Relaxed structures from a DFT study of S on Ge's site at the 90° Shockley partial in Ge (Fd-3m)

They can include metastable forms and reference structures, such as a clean host or a free molecule. Learned potentials proposed many of the starting structures, and made any amorphous part.

The defect in the dipole's cell (Ge575S), relaxed in r2SCAN:
576
Lattice="19.6782 -19.7375 0.0104 21.9969 19.7375 -0.0297 0 0 16.0607" pbc="T T T"
Ge 20.499 -16.855 0.029
Ge 22.781 -16.02 0.021
Ge 15.729 -13.564 0.023
Ge 22.69 -13.563 0.012
Ge 18.049 -12.737 0.021
Ge 24.969 -12.701 0.005
Ge 11.009 -10.299 0.021
Ge 18.02 -10.268 0.012
Ge 24.937 -10.261 -0.003
Ge 20.343 -9.449 0.006
Ge 20.376 -6.985 0.003
Ge 15.733 -6.156 0.002
Ge 22.702 -6.161 -0.005
Ge 8.61 -6.146 0.014
Ge 8.525 -3.669 0.003
Ge 15.837 -3.686 0
Ge 22.817 -3.699 -0.007
Ge 36.266 -3.736 0.042
Ge 31.842 -3.021 -0.001
Ge 3.82 -2.88 0.03
Ge 18.211 -2.875 -0.004
Ge 18.535 -0.423 0.003
Ge 35.506 2.842 0.028
Ge 7.673 2.916 -0.002
Ge 21.164 2.872 -0.006
Ge 14.361 3.021 0.011
Ge 23.514 3.698 -0.006
Ge 37.818 3.705 0.01
Ge 16.663 3.77 -0.004
Ge 30.674 6.045 0.015
Ge 16.72 6.207 -0.002
Ge 23.616 6.16 -0.006
Ge 33.008 6.932 0.001
Ge 19.025 7.013 -0.007
Ge 25.96 6.964 -0.002
Ge 25.985 9.436 -0.002
Ge 19.041 9.462 0.001
Ge 28.319 10.248 0.011
Ge 14.445 10.274 0.011
Ge 21.346 10.286 -0.007
Ge 14.408 12.713 0.04
Ge 21.306 12.744 -0.002
Ge 28.289 12.73 0
Ge 16.686 13.553 0.012
Ge 23.613 13.563 -0.004
Ge 23.512 16.024 0.001
Ge 18.854 16.854 0.019
Ge 3.486 -0.416 0.094
Ge 38.166 -0.43 0.064
Ge 1.118 0.416 0.055
Ge 7.948 0.448 0.078
Ge 35.773 0.372 0.115
Ge 30.653 3.522 0.053
Ge 13.927 0.643 0.271
Ge 11.607 0.65 1.304
Ge 11.045 3.002 1.839
Ge 12.197 -6.082 1.946
Ge 12.233 -3.577 1.876
Ge 29.152 -0.495 1.947
Ge 24.378 0.399 1.924
Ge 8.716 7.068 1.932
Ge 17.04 -16.843 2.042
Ge 19.336 -16.011 2.037
Ge 19.234 -13.553 2.026
Ge 26.123 -13.527 1.997
Ge 14.523 -12.771 2.033
Ge 21.537 -12.73 2.017
Ge 14.511 -10.281 2.017
Ge 21.503 -10.271 2.011
Ge 28.374 -10.247 1.973
Ge 16.848 -9.451 2.023
Ge 30.688 -9.492 1.991
Ge 9.841 -9.44 2.03
Ge 23.806 -9.438 2.007
Ge 30.667 -7.072 1.991
Ge 16.88 -6.974 2.021
Ge 23.837 -6.986 2.002
Ge 9.843 -6.929 2.016
Ge 19.225 -6.163 2.013
Ge 26.149 -6.17 1.989
Ge 32.922 -6.187 2.045
Ge 5.028 -3.692 2.042
Ge 19.335 -3.696 2.013
Ge 26.258 -3.716 1.984
Ge 21.687 -2.871 1.997
Ge 28.579 -2.914 2.006
Ge 7.35 -2.828 2.048
Ge 14.679 -2.814 1.984
Ge 21.994 -0.417 1.982
Ge 17.496 0.427 2.03
Ge 39.342 0.429 2.017
Ge 4.262 2.886 2.022
Ge 17.723 2.885 2.007
Ge 24.679 2.853 1.985
Ge 27.08 3.628 1.982
Ge 34.232 3.589 2.031
Ge 20.046 3.709 2.001
Ge 6.508 3.767 1.982
Ge 13.274 3.9 1.992
Ge 27.14 6.111 1.99
Ge 34.185 6.09 2.014
Ge 20.147 6.167 2
Ge 13.298 6.305 2.002
Ge 29.506 6.894 2.03
Ge 15.605 7.046 2.003
Ge 22.468 6.995 1.998
Ge 29.515 9.407 2.013
Ge 15.602 9.476 2.011
Ge 22.498 9.457 2.002
Ge 17.895 10.293 2.004
Ge 24.821 10.277 2.001
Ge 17.85 12.739 2.011
Ge 24.791 12.744 2.005
Ge 20.14 13.563 2.006
Ge 27.113 13.576 2.006
Ge 20.034 16.015 2.009
Ge 22.316 16.85 2.004
Ge 21.996 19.311 2.015
Ge 32.893 -3.728 2.11
Ge 35.138 -2.862 2.054
Ge 34.461 -0.466 2.098
Ge 15.181 -0.383 2.08
Ge 4.661 0.433 2.1
Ge 31.853 2.698 2.081
Ge 7.078 -0.357 2.203
Ge 31.709 0.205 2.46
Ge 11.741 -0.356 3.609
Ge 11.129 -2.764 3.911
Ge 25.448 -0.434 3.938
Ge 27.808 0.337 3.853
Ge 9.888 3.853 3.86
Ge 9.873 6.277 3.916
Ge 20.509 -16.849 4.044
Ge 22.789 -16.01 4.039
Ge 15.743 -13.561 4.036
Ge 22.689 -13.559 4.026
Ge 18.06 -12.735 4.033
Ge 24.977 -12.729 4.016
Ge 11.008 -10.299 4.036
Ge 18.028 -10.271 4.025
Ge 24.937 -10.286 4.01
Ge 20.349 -9.451 4.019
Ge 27.23 -9.468 3.99
Ge 13.337 -9.424 4.016
Ge 20.382 -6.99 4.014
Ge 27.231 -7.042 3.998
Ge 13.351 -6.919 3.989
Ge 29.541 -6.312 4.004
Ge 22.703 -6.16 4.007
Ge 8.68 -6.057 4.034
Ge 15.714 -6.126 4.026
Ge 29.56 -3.911 4.005
Ge 22.816 -3.703 3.998
Ge 36.295 -3.734 4.035
Ge 15.791 -3.644 4.031
Ge 8.667 -3.535 4.027
Ge 3.792 -2.889 4.039
Ge 18.187 -2.859 4.021
Ge 25.143 -2.884 3.983
Ge 3.462 -0.424 4.047
Ge 38.221 -0.423 4.001
Ge 1.131 0.424 4.03
Ge 20.882 0.419 4.016
Ge 35.847 0.399 3.953
Ge 28.21 2.778 4.012
Ge 14.296 2.91 3.975
Ge 21.173 2.874 4.003
Ge 35.522 2.858 4.029
Ge 7.621 3.016 4.016
Ge 16.608 3.717 4.008
Ge 23.526 3.697 3.987
Ge 37.832 3.713 4.018
Ge 16.698 6.171 4.007
Ge 23.627 6.165 3.997
Ge 33.005 6.93 4.024
Ge 19.008 6.99 4.004
Ge 25.974 6.973 3.992
Ge 12.161 7.074 4.006
Ge 19.031 9.443 4.005
Ge 12.15 9.493 4.008
Ge 26.003 9.454 4.001
Ge 14.45 10.285 4.01
Ge 21.336 10.273 4.009
Ge 28.343 10.285 4.008
Ge 14.419 12.72 4.022
Ge 21.298 12.731 4.011
Ge 28.337 12.785 4.006
Ge 16.698 13.557 4.016
Ge 23.602 13.554 4.009
Ge 23.494 16.012 4.009
Ge 18.88 16.856 4.013
Ge 18.508 -0.405 4.075
Ge 14.038 0.448 4.059
Ge 30.665 3.496 4.104
Ge 30.67 6.03 4.058
Ge 31.772 -2.985 4.191
Ge 8.046 0.627 4.305
Ge 31.29 -0.639 4.818
Ge 10.357 0.638 5.345
Ge 28.943 -0.638 5.762
Ge 10.923 2.98 5.869
Ge 19.229 -13.561 6.044
Ge 26.122 -13.512 6.038
Ge 14.559 -12.731 6.041
Ge 21.532 -12.738 6.037
Ge 14.53 -10.254 6.022
Ge 21.494 -10.281 6.03
Ge 28.384 -10.261 5.992
Ge 23.797 -9.455 6.018
Ge 30.684 -9.463 6.026
Ge 9.837 -9.442 6.042
Ge 16.863 -9.44 6.029
Ge 16.893 -6.971 6.022
Ge 23.817 -7.007 6.016
Ge 30.681 -7.043 6.032
Ge 9.841 -6.936 6.039
Ge 19.235 -6.161 6.019
Ge 26.122 -6.202 6.005
Ge 12.19 -6.088 6.013
Ge 26.186 -3.765 6.003
Ge 5.011 -3.715 6.034
Ge 19.348 -3.699 6.014
Ge 12.219 -3.585 5.987
Ge 28.489 -3.017 5.987
Ge 21.697 -2.869 6.004
Ge 35.178 -2.903 6.048
Ge 7.312 -2.824 6.024
Ge 22.012 -0.417 6.002
Ge 34.955 -0.43 6.035
Ge 24.358 0.418 5.958
Ge 39.37 0.421 6.005
Ge 4.268 2.899 6.036
Ge 17.71 2.879 6.018
Ge 24.655 2.872 5.999
Ge 13.234 3.743 5.992
Ge 20.043 3.702 6.007
Ge 27.033 3.671 5.989
Ge 6.519 3.79 6.045
Ge 27.12 6.143 6.006
Ge 13.268 6.189 5.996
Ge 20.145 6.164 6.01
Ge 34.237 6.153 6.03
Ge 29.478 6.939 6.027
Ge 8.732 7.044 5.951
Ge 15.57 7.004 6.009
Ge 22.471 6.983 6.007
Ge 15.584 9.449 6.015
Ge 22.497 9.446 6.012
Ge 29.503 9.435 6.019
Ge 17.888 10.261 6.01
Ge 24.821 10.262 6.011
Ge 17.854 12.706 6.008
Ge 24.785 12.73 6.012
Ge 20.139 13.559 6.017
Ge 27.105 13.555 6.013
Ge 20.045 16.015 6.019
Ge 22.329 16.851 6.021
Ge 22.046 19.321 6.019
Ge 17.029 -16.853 6.06
Ge 19.329 -16.021 6.054
Ge 32.978 -6.262 6.068
Ge 32.965 -3.844 6.114
Ge 14.633 -2.812 6.065
Ge 6.797 -0.386 6.133
Ge 4.492 0.43 6.079
Ge 17.328 0.434 6.086
Ge 32.014 2.786 6.142
Ge 34.326 3.68 6.053
Ge 14.9 -0.344 6.198
Ge 32.684 0.391 6.486
Ge 10.222 -0.39 7.626
Ge 27.902 0.347 7.815
Ge 10.847 -2.802 7.92
Ge 25.497 -0.43 7.933
Ge 9.889 3.837 7.91
Ge 22.696 -13.558 8.044
Ge 24.975 -12.694 8.037
Ge 18.022 -10.265 8.043
Ge 24.946 -10.252 8.029
Ge 13.344 -9.449 8.03
Ge 20.344 -9.447 8.037
Ge 27.248 -9.436 7.999
Ge 13.377 -6.961 8.004
Ge 20.373 -6.984 8.033
Ge 27.266 -6.996 8.011
Ge 15.732 -6.154 8.032
Ge 22.697 -6.161 8.024
Ge 29.574 -6.197 8.03
Ge 8.608 -6.144 8.044
Ge 29.61 -3.752 8.031
Ge 36.326 -3.793 8.023
Ge 8.522 -3.668 8.035
Ge 15.837 -3.684 8.029
Ge 22.802 -3.699 8.02
Ge 18.211 -2.873 8.022
Ge 25.132 -2.876 8.004
Ge 18.538 -0.42 8.026
Ge 38.347 -0.432 8.04
Ge 20.878 0.421 7.996
Ge 36.046 0.382 8.031
Ge 28.208 2.81 7.972
Ge 7.671 2.915 8.029
Ge 21.162 2.875 8.018
Ge 14.362 3.02 8.04
Ge 30.621 3.592 8.047
Ge 23.513 3.698 8.01
Ge 37.833 3.714 8.048
Ge 16.663 3.773 8.022
Ge 30.651 6.09 8.032
Ge 16.719 6.212 8.02
Ge 23.614 6.161 8.019
Ge 9.864 6.259 7.96
Ge 32.999 6.94 8.029
Ge 12.164 7.032 8
Ge 19.027 7.012 8.02
Ge 25.958 6.966 8.018
Ge 25.982 9.437 8.024
Ge 12.158 9.451 8.003
Ge 19.042 9.461 8.023
Ge 14.458 10.247 8.035
Ge 28.318 10.247 8.034
Ge 21.349 10.281 8.021
Ge 21.308 12.738 8.024
Ge 28.287 12.729 8.027
Ge 16.717 13.51 8.018
Ge 23.615 13.56 8.024
Ge 23.516 16.021 8.028
Ge 18.896 16.837 8.032
Ge 20.509 -16.853 8.063
Ge 22.788 -16.016 8.054
Ge 15.739 -13.558 8.055
Ge 18.057 -12.732 8.053
Ge 11.008 -10.292 8.053
Ge 31.921 -2.985 8.144
Ge 3.823 -2.883 8.06
Ge 3.495 -0.417 8.13
Ge 1.136 0.418 8.093
Ge 7.94 0.446 8.111
Ge 35.534 2.824 8.062
Ge 14.436 12.675 8.06
Ge 13.93 0.642 8.3
Ge 32.509 -0.656 8.709
Ge 11.608 0.647 9.334
Ge 34.777 -0.637 9.842
Ge 12.234 -3.575 9.907
Ge 28.75 -0.45 9.933
Ge 11.046 2.999 9.869
Ge 26.122 -13.532 10.029
Ge 21.537 -12.731 10.049
Ge 14.501 -10.295 10.046
Ge 21.501 -10.274 10.041
Ge 28.372 -10.256 10.003
Ge 30.686 -9.506 10.018
Ge 23.803 -9.44 10.037
Ge 30.677 -7.09 10.017
Ge 23.828 -6.989 10.031
Ge 9.842 -6.926 10.047
Ge 19.218 -6.167 10.042
Ge 26.137 -6.172 10.017
Ge 12.197 -6.08 9.977
Ge 19.326 -3.698 10.042
Ge 26.226 -3.719 10.013
Ge 21.674 -2.872 10.026
Ge 28.537 -2.917 10.038
Ge 14.682 -2.812 10.015
Ge 21.969 -0.417 10.01
Ge 24.337 0.409 9.953
Ge 17.726 2.889 10.036
Ge 24.66 2.861 10.012
Ge 34.171 3.53 10.044
Ge 27.054 3.644 10.006
Ge 20.05 3.71 10.032
Ge 6.507 3.764 10.015
Ge 13.276 3.896 10.022
Ge 27.13 6.124 10.02
Ge 34.159 6.053 10.033
Ge 20.147 6.17 10.032
Ge 13.301 6.3 10.031
Ge 15.61 7.035 10.035
Ge 22.471 6.992 10.03
Ge 8.714 7.06 9.962
Ge 29.508 9.42 10.045
Ge 15.611 9.462 10.043
Ge 22.496 9.456 10.035
Ge 17.903 10.281 10.036
Ge 24.821 10.273 10.033
Ge 17.863 12.723 10.039
Ge 24.787 12.742 10.038
Ge 20.149 13.555 10.037
Ge 27.111 13.571 10.039
Ge 20.051 16.005 10.036
Ge 22.328 16.846 10.037
Ge 17.049 -16.85 10.074
Ge 19.342 -16.013 10.071
Ge 19.235 -13.555 10.057
Ge 14.504 -12.793 10.058
Ge 16.84 -9.461 10.052
Ge 9.837 -9.436 10.061
Ge 16.874 -6.98 10.051
Ge 32.967 -6.307 10.099
Ge 32.963 -3.893 10.127
Ge 5.024 -3.695 10.076
Ge 35.22 -3.028 10.051
Ge 7.347 -2.83 10.082
Ge 15.189 -0.381 10.11
Ge 4.652 0.43 10.143
Ge 17.507 0.43 10.059
Ge 39.375 0.424 10.063
Ge 31.701 2.772 10.118
Ge 4.261 2.883 10.056
Ge 29.492 6.915 10.062
Ge 22.017 19.309 10.062
Ge 7.071 -0.359 10.24
Ge 31.034 0.375 10.289
Ge 11.746 -0.356 11.639
Ge 11.13 -2.764 11.942
Ge 35.77 0.355 11.932
Ge 9.888 3.849 11.89
Ge 9.872 6.271 11.945
Ge 24.973 -12.734 12.046
Ge 24.932 -10.291 12.039
Ge 20.34 -9.46 12.048
Ge 27.224 -9.475 12.017
Ge 13.333 -9.428 12.044
Ge 20.372 -6.998 12.043
Ge 27.22 -7.05 12.022
Ge 13.35 -6.922 12.019
Ge 29.529 -6.326 12.016
Ge 22.691 -6.167 12.036
Ge 29.552 -3.924 12.017
Ge 22.795 -3.709 12.028
Ge 25.114 -2.885 12.015
Ge 25.351 -0.429 11.999
Ge 38.172 -0.437 12.008
Ge 27.665 0.371 11.95
Ge 35.486 2.826 12.03
Ge 14.299 2.91 12.007
Ge 21.174 2.874 12.039
Ge 7.622 3.012 12.048
Ge 16.612 3.716 12.042
Ge 23.526 3.695 12.03
Ge 37.808 3.687 12.037
Ge 16.7 6.171 12.044
Ge 23.626 6.163 12.034
Ge 32.995 6.922 12.047
Ge 19.009 6.992 12.041
Ge 25.974 6.97 12.033
Ge 12.161 7.064 12.035
Ge 19.029 9.447 12.047
Ge 12.151 9.481 12.036
Ge 26.002 9.452 12.037
Ge 21.336 10.273 12.045
Ge 28.342 10.283 12.048
Ge 28.336 12.783 12.042
Ge 23.599 13.553 12.046
Ge 18.897 16.848 12.043
Ge 20.507 -16.854 12.08
Ge 22.786 -16.015 12.072
Ge 15.725 -13.582 12.061
Ge 22.686 -13.564 12.058
Ge 18.046 -12.75 12.061
Ge 11.005 -10.304 12.063
Ge 18.019 -10.283 12.054
Ge 8.679 -6.057 12.066
Ge 15.713 -6.128 12.057
Ge 36.336 -3.78 12.077
Ge 15.791 -3.645 12.063
Ge 8.666 -3.535 12.06
Ge 31.782 -3.03 12.102
Ge 3.788 -2.891 12.077
Ge 18.187 -2.859 12.054
Ge 3.449 -0.427 12.098
Ge 18.512 -0.405 12.112
Ge 1.108 0.418 12.092
Ge 14.043 0.448 12.09
Ge 20.89 0.418 12.062
Ge 28.159 2.803 12.05
Ge 30.646 6.067 12.103
Ge 14.462 10.241 12.058
Ge 14.443 12.661 12.081
Ge 21.294 12.731 12.052
Ge 16.714 13.519 12.058
Ge 23.488 16.011 12.05
Ge 30.6 3.559 12.163
Ge 8.048 0.624 12.338
Ge 31.186 -0.677 12.488
Ge 10.361 0.638 13.375
Ge 28.953 -0.647 13.745
Ge 10.924 2.98 13.9
Ge 14.522 -10.268 14.05
Ge 28.38 -10.265 14.019
Ge 23.791 -9.461 14.046
Ge 30.682 -9.473 14.049
Ge 30.667 -7.055 14.046
Ge 23.81 -7.011 14.043
Ge 26.114 -6.205 14.028
Ge 12.191 -6.09 14.043
Ge 26.174 -3.766 14.023
Ge 19.346 -3.703 14.048
Ge 12.22 -3.586 14.017
Ge 28.478 -3.025 13.993
Ge 21.696 -2.872 14.044
Ge 24.653 2.867 14.048
Ge 13.235 3.743 14.023
Ge 20.044 3.701 14.044
Ge 13.268 6.188 14.03
Ge 20.145 6.163 14.046
Ge 8.73 7.04 13.98
Ge 22.471 6.983 14.043
Ge 22.497 9.446 14.048
Ge 24.821 10.261 14.047
Ge 24.785 12.729 14.048
Ge 27.104 13.555 14.048
Ge 17.005 -16.863 14.086
Ge 19.312 -16.033 14.081
Ge 19.217 -13.571 14.073
Ge 26.121 -13.515 14.067
Ge 14.545 -12.75 14.067
Ge 21.523 -12.746 14.066
Ge 21.488 -10.287 14.059
Ge 9.838 -9.447 14.073
Ge 16.856 -9.449 14.059
Ge 16.889 -6.977 14.053
Ge 9.842 -6.939 14.069
Ge 32.962 -6.268 14.085
Ge 19.232 -6.165 14.051
Ge 32.95 -3.843 14.062
Ge 5.011 -3.716 14.069
Ge 35.173 -2.934 14.063
Ge 7.312 -2.825 14.057
Ge 14.635 -2.812 14.096
Ge 34.91 -0.479 14.059
Ge 22.012 -0.421 14.063
Ge 32.6 0.3 14.128
Ge 4.496 0.43 14.114
Ge 17.33 0.433 14.121
Ge 24.361 0.412 14.051
Ge 39.248 0.402 14.069
Ge 31.974 2.75 14.142
Ge 4.268 2.897 14.067
Ge 17.711 2.878 14.053
Ge 34.297 3.649 14.067
Ge 27.031 3.665 14.056
Ge 6.519 3.789 14.075
Ge 27.121 6.138 14.052
Ge 34.219 6.13 14.051
Ge 29.477 6.938 14.088
Ge 15.572 6.997 14.052
Ge 15.587 9.439 14.069
Ge 29.503 9.433 14.064
Ge 17.884 10.267 14.058
Ge 17.846 12.717 14.072
Ge 20.131 13.566 14.059
Ge 20.03 16.025 14.07
Ge 22.317 16.854 14.063
Ge 21.972 19.316 14.071
Ge 6.8 -0.387 14.168
Ge 14.901 -0.344 14.23
Ge 10.227 -0.39 15.655
Ge 10.849 -2.803 15.949
Ge 28.068 0.291 15.916
Ge 9.89 3.841 15.94
Ge 27.237 -9.451 16.026
Ge 13.377 -6.964 16.033
Ge 27.242 -7.018 16.035
Ge 29.547 -6.242 16.049
Ge 29.555 -3.814 16.033
Ge 25.152 -2.874 16.041
S 31.652 -0.713 15.959
Ge 25.594 -0.437 15.996
Ge 20.874 0.418 16.044
Ge 28.236 2.769 16.019
Ge 9.864 6.263 15.991
Ge 12.163 7.037 16.031
Ge 12.153 9.459 16.035
Ge 13.345 -9.453 16.06
